First-principles data

gaseous (CH2SiH3)2, name: 1,4-disilabutane | G0W0@ωB97X-D3(BJ)//ωB97X-D3(BJ) (remark: not checked against measurements) | binding energy of occupied level 10, counted from the highest, with levels of like energy grouped: 20.7 eV | binding energy of occupied level 11, counted from the highest, with levels of like energy grouped: 24.3 eV
gaseous SiH3(OEt), name: ethoxysilane | G0W0@ωB97X-D3(BJ)//ωB97X-D3(BJ) (remark: not checked against measurements) | binding energy of occupied level 10, counted from the highest, with levels of like energy grouped: 20.8 eV | binding energy of occupied level 11, counted from the highest, with levels of like energy grouped: 24.5 eV | binding energy of occupied level 12, counted from the highest, with levels of like energy grouped: 31.3 eV